Within transition-state theory on r2SCAN+rVV10, triisobutylaluminium adsorbed on a full inhibitor layer of (dimethylamino)trimethylsilane (bound by SiMe3(NMe2) → SiC5H14N* + ½ H2; 2.0 per nm²), less one molecule per cell, on clean W(110) surface (supercell area of 1.48 nm²) (remark: not checked against measurements; with estimated vibrations) is found to have a Arrhenius activation energy of molecular desorption (250 °C) of 2.11 eV, a log10 of the prefactor of molecular desorption in s⁻¹ (250 °C) of 20.7, a log10 of the rate constant of molecular desorption in s⁻¹ (150 °C) of -4.4, a log10 of the rate constant of molecular desorption in s⁻¹ (250 °C) of 0.4 and a log10 of the rate constant of molecular desorption in s⁻¹ (350 °C) of 3.7.

Within transition-state theory on rev-vdW-DF2//r2SCAN+rVV10, tricarbonyl(trimethylenemethane)ruthenium adsorbed on a full inhibitor layer of iodoethane (bound by EtI → C2H5* + I*; 1.7 per nm²), less one molecule per cell, on clean (100)-oriented TiN surface (supercell area of 1.78 nm²) (remark: not checked against measurements; a better pose may have been missed; its electronic state is in doubt; with estimated vibrations) is found to have a Arrhenius activation energy of molecular desorption (250 °C) of 0.89 eV, a log10 of the rate constant of molecular desorption in s⁻¹ (150 °C) of 8.7, a log10 of the rate constant of molecular desorption in s⁻¹ (250 °C) of 10.7 and a log10 of the rate constant of molecular desorption in s⁻¹ (350 °C) of 12.1.

Within transition-state theory on optB88-vdW//r2SCAN+rVV10, HfCl4 adsorbed on a full inhibitor layer of hexafluoroacetylacetone (enol) (bound by Hhfac + OH* → C5HO2F6* + H2O; 2.5 per nm²), less one molecule per cell, on amorphous HfO2 with 6.7 OH per nm² (1.19 nm² cell) (remark: not checked against measurements; one patch of a glass that a learned potential made; the reference layer relaxed to a lower form; with estimated vibrations) is found to have a Arrhenius activation energy of molecular desorption (250 °C) of 1.39 eV, a log10 of the rate constant of molecular desorption in s⁻¹ (150 °C) of 0.5, a log10 of the rate constant of molecular desorption in s⁻¹ (250 °C) of 3.7 and a log10 of the rate constant of molecular desorption in s⁻¹ (350 °C) of 5.9.

HfCl4 adsorbed on a full inhibitor layer of FC6H4NH2 (bound by FC6H4NH2 → C6H5NF* + ½ H2; 5.4 per nm²) on clean Cu(111) surface (supercell area of 1.48 nm²) was studied in transition-state theory on optB88-vdW//r2SCAN+rVV10 (remark: not checked against measurements; with estimated vibrations), where its Arrhenius activation energy of molecular desorption (250 °C) equals 0.50 eV, its log10 of the rate constant of molecular desorption in s⁻¹ (150 °C) equals 10.9, its log10 of the rate constant of molecular desorption in s⁻¹ (250 °C) equals 12.0 and its log10 of the rate constant of molecular desorption in s⁻¹ (350 °C) equals 12.8.

Within transition-state theory on rev-vdW-DF2//r2SCAN+rVV10, HfCl4 adsorbed on a full inhibitor layer of octylphosphonic acid (bound by OctPO3H2 + OH* → PC8H18O3* + H2O; 4.1 per nm²), less one molecule per cell, on amorphous SiO2 surface with an OH density of 4.1 nm⁻² (supercell area of 1.45 nm²) (remark: not checked against measurements; it binds more strongly between the inhibitors; one patch of a glass that a learned potential made; rates may be too high at low temperature; the reference layer relaxed to a lower form; the slab has a lower form; with estimated vibrations) is found to have a Arrhenius activation energy of molecular desorption (250 °C) of 0.45 eV, a log10 of the rate constant of molecular desorption in s⁻¹ (150 °C) of 11.1, a log10 of the rate constant of molecular desorption in s⁻¹ (250 °C) of 12.2 and a log10 of the rate constant of molecular desorption in s⁻¹ (350 °C) of 12.9.

Within transition-state theory on optB88-vdW//r2SCAN+rVV10, bis(ethylcyclopentadienyl)ruthenium adsorbed on a full inhibitor layer of 1-hexene (bound by BuCHCH2 → C6H11* + ½ H2; 4.4 per nm²) on clean Ru(0001) surface (supercell area of 1.57 nm²) (remark: not checked against measurements; with estimated vibrations) is found to have a Arrhenius activation energy of molecular desorption (250 °C) of 0.83 eV, a log10 of the rate constant of molecular desorption in s⁻¹ (150 °C) of 8.4, a log10 of the rate constant of molecular desorption in s⁻¹ (250 °C) of 10.3 and a log10 of the rate constant of molecular desorption in s⁻¹ (350 °C) of 11.5.

Within transition-state theory on ωB97M-V//r2SCAN+rVV10, (1,3-cyclohexadiene)(methylcyclopentadienyl)iridium adsorbed on amorphous Si3N4 film surface with NH2 and NH site densities of 4.3 and 4.3 nm⁻², respectively (supercell area of 1.16 nm²) (remark: not checked against measurements; one patch of a glass that a learned potential made; the slab has a lower form) is found to have a Arrhenius activation energy of molecular desorption (250 °C) of 0.96 eV, a log10 of the rate constant of molecular desorption in s⁻¹ (150 °C) of 6.7, a log10 of the rate constant of molecular desorption in s⁻¹ (250 °C) of 8.9, a log10 of the rate constant of molecular desorption in s⁻¹ (350 °C) of 10.4 and a log10 of the rate constant of molecular desorption in s⁻¹ (450 °C) of 11.4.

Within transition-state theory on HSE06-D3(BJ)//r2SCAN+rVV10, tetrakis(dimethylamido)hafnium adsorbed on a full inhibitor layer of pyridine (bound by pyridine → C5H4N* + H*; 2.0 per nm²) on amorphous MoO3 with 4.1 OH per nm² (a model of molybdenum's native oxide) (1.46 nm² cell) (remark: not checked against measurements; its electronic state is in doubt; one patch of a glass that a learned potential made; with estimated vibrations) is found to have a Arrhenius activation energy of molecular desorption (250 °C) of 0.93 eV, a log10 of the rate constant of molecular desorption in s⁻¹ (150 °C) of 8.0, a log10 of the rate constant of molecular desorption in s⁻¹ (250 °C) of 10.2 and a log10 of the rate constant of molecular desorption in s⁻¹ (350 °C) of 11.6.